Task: estimate the r²SCAN + harmonic transition-state theory result for interstitial O (Oᵢ) diffusion in CZr [Fm3̄m] (resting state: O_C + kicked-out C) (remark: not checked against measurements; most of the impurity would be trapped at vacancies, so a measured diffusivity would be lower; reaching this path from the most stable site may cost more).
Answer: log10 of the diffusion coefficient in m²/s at 100 °C -39.0, log10 of the diffusion coefficient in m²/s at 400 °C -25.0, log10 of the diffusion coefficient in m²/s at 800 °C -18.6, apparent activation energy of the diffusion coefficient at 400 °C 2.32 eV and log10 of the diffusion pre-exponential factor D0 (m²/s) at 400 °C -7.7

Task: estimate the LAK on r²SCAN geometries result for an O atom (bonded to 3 Ga and 1 Zn; 3.76 Å from the defect) at interstitial H (charge -1; as H on metal; nearest metals Zn at 1.8 Å, In at 1.9 Å, Ga at 2.9 Å, Zn at 2.9 Å and In at 3.1 Å) in amorphous In-Ga-Zn-O (In:Ga:Zn = 1:4:1) (remark: such values missed their lab check; a learned potential made the glass; usually not the lowest form at this charge).
Answer: ¹⁷O quadrupolar coupling constant C_Q 2.26 MHz

Task: estimate the RPBE on r²SCAN geometries result for vacancy-mediated Ni diffusion in Al₃Ru₂ [I4/mmm] (substitutional on the Al site, paired with V_Al) (remark: not checked against measurements).
Answer: solute–vacancy binding enthalpy at 0 K (positive when the pair is bound) 0.08 eV

Q: What does r²SCAN with semicore states give for a Ga atom (bonded to 4 O at 1.82 to 1.89 Å) (the higher in coupling of 2 such) in amorphous In-Ga-Zn-O (In:Ga:Zn = 2:3:1) (melt-quench model no. 7, without defects) (remark: such values missed their lab check; a learned potential made the glass)?
A: The ⁷¹Ga quadrupole coupling C_Q (eQV_zz/h) is 18.6 MHz.

Q: What does r²SCAN+rVV10 give for a neutral Pb atom on Si's site in H/Si(001)-(2×1) with ε∥ = +3.0% (2.51 nm² supercell)?
A: The mean distance from lead in the sixth atomic layer to its bonded host neighbours is 2.60 Å and the average Pb bond length to host neighbours, layer 9 is 2.60 Å.

Task: estimate the DFT-r2SCAN result for interstitial Mn (Mnᵢ) diffusion in Hf [P6₃/mmc] (remark: not checked against measurements; activation energies built on it missed their lab check).
Answer: energy barrier for migration parallel to [001] 0.15 eV and barrier to long-range 3D migration 0.44 eV

Q: What does DFT-r2SCAN give for Cl diffusion along the coincident-site Cu(111)/TaN(0001) heterointerface (N-terminated, WC-type TaN) (4:3 coincidence cell, rotation angle 30°, TaN strained by -0.6% and -0.6%) (remark: this method missed its lab check; an idealized interface)?
A: The migration energy of the substitutional chlorine–copper vacancy complex along [1̄01] is 0.87 eV and the migration energy of the substitutional chlorine–copper vacancy complex along [12̄1] is 0.87 eV.

Q: What does HSE06 ΔSCF on r²SCAN+rVV10 geometries give for a C atom (in C5H8O2; bonded to O and 2 C, and to C of the surface) of reacted acetylacetone (enol) (turned into C6H11O2 (with CH3 from the slab, on Si)) on amorphous SiO₂ bearing 2.1 trimethylsiloxy (OSiMe3) groups and 2.1 OH per nm² (at a coverage of 0.69/nm²) (remark: not checked against measurements; one small patch, and a learned potential made the glass; the surface is metastable, as it has a lower form; other products may be lower)?
A: The shift in carbon 1s binding energy from that of carbon bonded to O and 2 C in gaseous acetylacetone at heavy-atom distances of 1.25, 1.43 and 1.50 Å is -1.50 eV.

Task: estimate the rev-vdW-DF2 on r²SCAN+rVV10 geometries result for one Sr atom on free-standing monolayer 1H-MoS2 with O in place of one S of the upper face (remark: not checked against measurements; assumes that the spin changes freely).
Answer: through-sheet diffusion barrier from above, starting at the landing site 7.72 eV and Ea for penetration of the sheet from below, from the landing site 6.83 eV

Q: What does PBEsol ΔSCF on r²SCAN+rVV10 geometries give for a Cl atom (bonded to Si of the surface) of reacted BCl3 (split into BCl2F (with F from the slab, with no bond to the surface) and Cl (on Si)) on F-terminated Si(111) (one F per top-layer Si atom) (at a coverage of 0.87/nm²) (remark: its lab check passed, but had no case like this; an idealized termination; other products may be lower)?
A: The Cl 2p3/2 core-level binding energy (CLBE, from the surface's pre-adsorption vacuum level, aligned to one measured peak) is 205.24 eV.

Task: estimate the DFT-HSE06 result for a Si vacancy near the interface of HfO2 on Si(001) (1.7 Å into the Si from interface 1, the upper (001) face of Si against HfO2, at a site bonded to 4 Si) (remark: one site in one model; the defect moves or rebonds away from this site; includes a wider rearrangement of the stack; not converged with the cell's size; this method missed its lab check).
Answer: disproportionation energy U_eff for 2 D^q → D^(q+1) + D^(q−1), q = +1 0.08 eV and disproportionation energy U_eff for 2 D^q → D^(q+1) + D^(q−1), q = 0 1.49 eV

Task: estimate the PBEsol on r²SCAN geometries result for dissolved Fe in Zr [P63/mmc] (remark: the same calculation in r2SCAN missed its lab check on differences between solutes).
Answer: equilibrium Ea for diffusion via vacancies, from the ground-state site 3.09 eV

Task: estimate the DFT-HSE06 result for Hf on La's site next to Hf on La's site in hexagonal La2O3 [P-3m1] (charge +1, spin 1/2, about C1 symmetry, nucleus: O with 1 Hf at 2.05 Å and 3 La at 2.39 to 2.46 Å, 2.05 Å from the atom with the most spin, mean of 2 alike) (remark: this charge is never the stable one).
Answer: oxygen-17 hyperfine interaction tensor eigenvalue closest to zero 0.17 MHz, principal component of A(¹⁷O) with the second-largest magnitude 0.32 MHz, ¹⁷O A-tensor eigenvalue of largest magnitude -13.1 MHz and A_iso^core(¹⁷O) 3.21 MHz

Task: estimate the HSE06-D3(BJ)//r²SCAN+rVV10 result for the etch step CH2F2(g) → CH2 (on 1 Si) + 2 F (each on 1 Si) (CH2F2 breaking its C-F bond) on clean 4H-SiC(112̄0) (1.07 nm² supercell) (remark: not checked against measurements).
Answer: ΔE_ads before reaction (negative if bound) -0.57 eV

Task: estimate the PBEsol on rescaled r²SCAN geometries result for interstitial C (Cᵢ) diffusion in N₆Ta₅ [P6₃/mcm] (resting state: C_N + kicked-out N) (remark: not checked against measurements; the real crystal is probably full of vacancies, unlike this ideal one).
Answer: Em in the (001) plane (w/o ZPE) 3.33 eV and diffusion barrier in the (001) plane with r2SCAN zero-point correction 3.29 eV

Task: estimate the DFT-PBEsol result for randomly distributed O interstitials in CoSi [P2₁3] (12.0 per 100 host sites, ferromagnetic initial configuration) (remark: a cell changed shape, which a film might not allow; not fully relaxed).
Answer: typical nearest-neighbour O–O separation 2.80 Å, typical nearest-neighbor distance from O to Co 1.91 Å, typical nearest-neighbor distance from O to Si 1.74 Å, typical nearest-neighbour Co–Co separation 2.60 Å, typical nearest-neighbor distance from Co to Si 2.25 Å and typical nearest-neighbour Si–Si separation 2.61 Å

Q: What does DFT-r2SCAN give for an O atom (bonded to 2 In and 1 Ga; 2.87 Å from the defect) at interstitial H (charge -1; as H on metal; nearest metals In at 1.8 Å, In at 1.9 Å, Ga at 2.8 Å, In at 3.1 Å and In at 3.4 Å) in non-crystalline In-Ga oxide of metal composition In:Ga = 3:1 (remark: not checked against measurements; a learned potential made the glass; usually not the lowest form at this charge; without the cell's charged background, about 0.2 eV higher per unit of positive charge; with the core hole its sign may differ)?
A: The initial-state O 1s core-level shift (CLS) from the mean O binding energy in the defect-free film is 0.23 eV and the change in the atom's initial-state O 1s binding energy on introducing the defect is -0.20 eV.

Q: What does ωB97M-V/SMD//B3LYP-D4 give for Si–O bond cleavage by H₃PO₄ in the low-k organosilicate cluster model Si(CH₃)F₂-OSiH₃ in aqueous solution (associative pathway, 3 additional explicit waters, etchant concentration 1 mol/L) (remark: this method missed its lab check; the change with temperature is unreliable)?
A: The Gibbs free energy of activation ΔG‡ at 80 °C for the greatest climb from the reactants or any previously reached minimum is 80.8 kJ mol⁻¹, the log10 of the pseudo-first-order Eyring rate constant per bond in s⁻¹ at 80 °C and 1 mol/L etchant is 0.9, the Gibbs free energy of activation ΔG‡ at 160 °C for the greatest climb from the reactants or any previously reached minimum is 98.7 kJ mol⁻¹ and the log10 of the pseudo-first-order Eyring rate constant per bond in s⁻¹ at 160 °C and 1 mol/L etchant is 1.0.

Task: estimate the rev-vdW-DF2 result for CH2OH adsorbed on Mo(110) precovered with 2.9 (CH3)3CN per nm² (1.75 nm² cell).
Answer: d(C_ads–Mo_surf), shortest 2.25 Å, d(O_ads–Mo_surf), shortest 2.25 Å, longest intra-adsorbate C-H bond length 1.13 Å, intramolecular C–O bond length of the adsorbed species 1.49 Å and intramolecular O–H bond length of the adsorbed species 0.98 Å

Q: What does PBEsol on HSE06 geometries give for B on Mg's site next to B on Mg's site in MgO [Fm-3m] (charge +1, spin 1/2, about C2 symmetry, nucleus: O with 1 B at 1.43 Å and 4 Mg at 2.01 to 2.41 Å, 1.43 Å from the atom with the most spin, mean of 2 alike) (remark: this charge is never the stable one)?
A: The a_iso(¹⁷O) is -18.6 MHz, the anisotropic ¹⁷O hyperfine coupling constant b (A∥ = a + 2b) is -11.7 MHz, the e²qQ/h for ¹⁷O is -4.35 MHz and the atomic spin population (Voronoi partitioning) is 0.069 electrons.

Task: estimate the DFT-r2SCAN result for a pair made of Cl replacing O and Sc replacing Zr in monoclinic O₂Zr (most stable geometry for each charge state) (remark: not checked against measurements).
Answer: ΔV_rel (q = -1, EF = EV) 6.4 Å^3 and Ω_rel for q = -1 with EF at the conduction-band minimum 6.2 Å^3

Task: estimate the DFT-r2SCAN result for an O atom (bonded to 5 In; 2.77 Å from the defect) at interstitial H (charge -1; as H on metal; nearest metals In at 1.8 Å, In at 2.0 Å, In at 2.9 Å, In at 3.1 Å and In at 3.1 Å) in amorphous In₂O₃ (a-In₂O₃) (remark: such values missed their lab check; a learned potential made the glass; usually not the lowest form at this charge; includes a lasting rearrangement of the glass; the sign means little, as η is near 1).
Answer: ¹⁷O quadrupolar coupling constant C_Q -1.19 MHz and asymmetry parameter η of the electric field gradient tensor 0.92

Q: What does rev-vdW-DF2 give for the band of the symmetric C-H stretch of CH2 bonded to C and Zn (mixed with the antisymmetric C-H stretch of CH3 bonded to C; one mode per cell) at the reacting site after the step ZnEt2 → ZnEt* + Et* on bare Rh(111) (1.0 nm² cell) (remark: such values missed their lab check in r2SCAN+rVV10; the product may have lower forms)?
A: The ω_harm is 2939 cm⁻¹.

Task: estimate the binary-encounter-Bethe (BEB) theory on G0W0 levels//ωB97X-D3(BJ) result for gaseous HfH2 (name: hafnium dihydride) (remark: not checked against measurements; spin-contaminated).
Answer: electron-impact total ionization cross section (TICS) at 50 eV 7.50 Å², electron-impact total ionization cross section (TICS) at 70 eV 7.26 Å², electron-impact total ionization cross section (TICS) at 100 eV 6.61 Å², electron-impact total ionization cross section (TICS) at 200 eV 4.83 Å², electron-impact total ionization cross section (TICS) at 500 eV 2.69 Å² and electron-impact total ionization cross section (TICS) at 1000 eV 1.60 Å²